With PBEsol ΔSCF on r²SCAN+rVV10 geometries, we obtain for a surface Si atom (bonded to Si and 2 Ge, and to O of the adsorbate; 0.5 Å below the adsorbate-free surface's top heavy atom) beside intact adsorbed O3 on bare Si0.5Ge0.5(100), with buckled dimers (p(2×2)) (coverage 0.82 per nm²) (remark: one random arrangement of the alloy; at best metastable, as a reacted form is lower) a Si 2p3/2 core-level binding energy (CLBE, from the surface's pre-adsorption vacuum level, aligned to one measured peak) of 104.63 eV and a Si 2p3/2 chemical shift referenced to the substrate's own Si 2p3/2 line of 0.34 eV. With PBEsol ΔSCF on r²SCAN+rVV10 geometries, we obtain for a Si atom (bonded to 4 Br) of intact adsorbed SiBr4 on bare Ru(0001) (coverage 0.99 per nm²) (remark: its lab check passed, but had no case like this; at best metastable, as a reacted form is lower) an E$_B$(Si 2p3/2) (E$_F$ = 0, calibrated to one experimental line) of 101.64 eV. With PBEsol ΔSCF on r²SCAN+rVV10 geometries, we obtain for a surface Si atom (bonded to 3 N, and to O of the adsorbate; 0.3 Å below the adsorbate-free surface's top heavy atom; Si-N 1.61 to 1.78 Å, Si-adsorbate O 1.83 Å) beside intact adsorbed hexafluoroacetylacetone (enol) on bare β-Si3N4(0001) (coverage 0.67 per nm²) (remark: its lab check passed, but had no case like this; the surface is metastable, as it has a lower form; at best metastable, as a reacted form is lower) a Si 2p3/2 core-level binding energy (CLBE, from the surface's pre-adsorption vacuum level, aligned to one measured peak) of 107.26 eV and a Si 2p3/2 chemical shift referenced to the substrate's own Si 2p3/2 line of 0.53 eV. Calculations on a Si atom (in Cl5Si2; bonded to 2 Cl and Si, and to Al of the surface) of reacted Si2Cl6 (split into Cl5Si2 (on Al) and Cl (on Al)) on bare (111)-oriented aluminum surface (areal coverage of 0.91 per square nanometer) with PBEsol ΔSCF on r²SCAN+rVV10 geometries (remark: its lab check passed, but had no case like this; other products may be lower) yield an E$_B$(Si 2p3/2) (E$_F$ = 0, calibrated to one experimental line) of 101.08 eV. Calculations on a Si atom (bonded to 4 Cl, and to O of the surface) of intact adsorbed SiCl4 on hydroxylated anatase TiO2(001), with 4.7 terminal OH per nm² (coverage 0.78 per nm²) with r²SCAN ΔSCF on r²SCAN+rVV10 geometries (remark: its lab check passed, but had no case like this; the real surface's full reconstruction is left out) yield a Si 2p3/2 core-level binding energy (CLBE, from the surface's pre-adsorption vacuum level, aligned to one measured peak) of 108.79 eV. Calculations on a Si atom (bonded to 2 Cl, and to 4 W of the surface) of intact adsorbed SiH2Cl2 on bare (110)-oriented tungsten surface (areal coverage of 0.88 per square nanometer) with RPBE ΔSCF on r²SCAN+rVV10 geometries (remark: its lab check passed, but had no case like this; at best metastable, as a reacted form is lower) yield an E$_B$(Si 2p3/2) (E$_F$ = 0, calibrated to one experimental line) of 101.05 eV. With PBEsol ΔSCF on r²SCAN+rVV10 geometries, we obtain for a surface Si atom (bonded to 3 Si, and to Si of the adsorbate; 1.9 Å below the adsorbate-free surface's top heavy atom) beside reacted Si2H6 (split into SiH3 (on Si) and ClH3Si (with Cl from the slab, with no bond to the surface)) on Cl-terminated Si(111) (one Cl per top-layer Si atom) (areal coverage of 0.87 per square nanometer) (remark: its lab check passed, but had no case like this; other products may be lower) a Si 2p3/2 core-level binding energy (CLBE, from the surface's pre-adsorption vacuum level, aligned to one measured peak) of 105.06 eV and a Si 2p3/2 chemical shift referenced to the substrate's own Si 2p3/2 line of -0.08 eV. With PBEsol ΔSCF on r²SCAN+rVV10 geometries, we obtain for a surface Si atom (bonded to O and 2 C, and to O of the adsorbate; 1.4 Å below the adsorbate-free surface's top heavy atom) beside reacted HCHO (turned into C2H5O (with CH3 from the slab, on Si)) on low-cristobalite SiO$_2$ (101) facet carrying trimethylsilyloxy groups at 2.4/nm² and OH at 2.4/nm² (areal coverage of 0.61 per square nanometer) (remark: its lab check passed, but had no case like this; one of several forms of this termination; other products may be lower) a Si 2p3/2 core-level binding energy (CLBE, from the surface's pre-adsorption vacuum level, aligned to one measured peak) of 106.51 eV and a Si 2p3/2 chemical shift referenced to the substrate's own Si 2p3/2 line of -1.08 eV. Calculations on a Si atom (bonded to H and 3 Cl, and to O of the surface) of intact adsorbed SiHCl3 on ZnO(0001) (wurtzite, hydroxylated, 5.6 bridging OH/nm²) (areal coverage of 0.92 per square nanometer) with PBEsol ΔSCF on r²SCAN+rVV10 geometries (remark: its lab check passed, but had no case like this; the slab has an unscreened polarization field; the slab's own field lowers the top's lines by roughly 0.2 eV against the substrate's; at best metastable, as a reacted form is lower; a bond of the surface opens) yield a Si 2p3/2 core-level binding energy (CLBE, from the surface's pre-adsorption vacuum level, aligned to one measured peak) of 105.93 eV. Calculations on a Si atom (bonded to 2 Si and 2 Ti of the surface) of reacted SiCl2 (split into Si (on Si and Ti) and 2 × Cl (on Ti)) on clean (001) face of TiSi$_2$ in the C54 structure (areal coverage of 0.64 per square nanometer) with RPBE ΔSCF on r²SCAN+rVV10 geometries (remark: its lab check passed, but had no case like this; the thin slab distorts; the surface is metastable, as it has a lower form; other products may be lower) yield an E$_B$(Si 2p3/2) (E$_F$ = 0, calibrated to one experimental line) of 98.34 eV and a Si 2p3/2 chemical shift referenced to the substrate's own Si 2p3/2 line of -0.74 eV. With PBEsol ΔSCF on r²SCAN+rVV10 geometries, we obtain for a surface Si atom (bonded to 4 Ni and Si, and to Ru of the adsorbate; 0.2 Å above the adsorbate-free surface's top heavy atom; one of 2 alike) beside intact adsorbed Ru(EtCp)2 on bare NiSi(010), in the setting Pnma, whose b is the shortest axis (coverage 0.44 per nm²) (remark: its lab check passed, but had no case like this; the thin slab distorts; the surface is metastable, as it has a lower form; partly dissociated, with a bond stretched by over 18%) an E$_B$(Si 2p3/2) (E$_F$ = 0, calibrated to one experimental line) of 99.34 eV and a Si 2p3/2 chemical shift referenced to the substrate's own Si 2p3/2 line of -0.42 eV.